First-principles data

Compound & Space group & Case & Method & Remark & Total energy with respect to the Cm-ordered phase [meV per atom] \\
\hline
CaMgAg$_{3}$AuIn$_{2}$ & R3m, #160 & 50% unlike-species pairs, R3m ordering & SevenNet-0 (machine-learned potential) & doubtful: the cells may differ in a second way, such as a distortion that only some of them made, so their differences needn't come from the stated change & -10.72 \\
Ru$_{2}$PdNiSiGe$_{3}$ & P1, #1 & 17% unlike-species pairs, P1 ordering & DFT-r2SCAN & doubtful: a label or description may not fit the structure that was computed & -5.845 \\
Sn3Hg3Se2Te4 & C2/m & C2/m order with 33% unlike pairs & MS0 & doubtful: it includes the strain energy of another functional's geometry & 4.273 \\
ordered GaSe$_{0.25}$S$_{0.75}$ & C2/m, #12 & 50% unlike-species pairs, C2/m ordering & SCAN+rVV10 & doubtful: it includes the strain energy of another functional's geometry & -1.439 \\
SrLaO$_{4}$ & C2/m, #12 & 54% unlike-species pairs, C2/m ordering & DFT (LDA) & doubtful: it includes the strain energy of another functional's geometry & -12.04 \\
MgHgSe2 & Cc & - & DFT-HSE06 & - & 0.131 \\
Ni$_{2}$Pd$_{2}$Au$_{3}$In$_{2}$ & P1, #1 & P1 ordering & SG4 & doubtful: it includes the strain energy of another functional's geometry & -8.586 \\
Cd$_{2}$Zn$_{2}$Hg$_{2}$S$_{3}$Se$_{3}$ & P1, #1 & 75% unlike-species pairs, P1 ordering & HSE12s & doubtful: it includes the strain energy of another functional's geometry & -10.05 \\
Cu$_{2}$CdSnSe$_{3}$Te & Aem2, #39 & - & DFT-r2SCAN & - & 0.979 \\
K2SrZn2Se3S & P1 & P1 order with 41% unlike pairs & DFT-HSE06 & - & -5.310 \\
AgAlSeSO$_{8}$ & C2/m, #12 & 0% unlike-species pairs, C2/m ordering & DFT-HSE06 & - & 2.067 \\
Ge$_{2}$Bi$_{2}$Te$_{5}$ & P1, #1 & 56% unlike-species pairs, P1 ordering & DFT-PBEsol & - & 0.140 \\
AgGaSeSO8 & C2/m & C2/m order with 100% unlike pairs & DFT-HSE06 & doubtful: it includes the strain energy of another functional's geometry & -2.853 \\
InAl4AsPSb3 & P1 & P1 order with 60% unlike pairs & DFT (LDA) & doubtful: it includes the strain energy of another functional's geometry & 0.371 \\